{"formula": "rutile-phase TiO2 containing 2 Al in place of Ti and 1 vacant O site per 8 formula units", "case": "stress-free, lowest-energy arrangement identified", "xc": "PBEsol", "remark": "not checked against measurements; a lower form of the rutile cell exists", "energy relative to 0.75 rutile TiO2 + 0.125 corundum Al2O3 [meV per formula unit]": 207.7}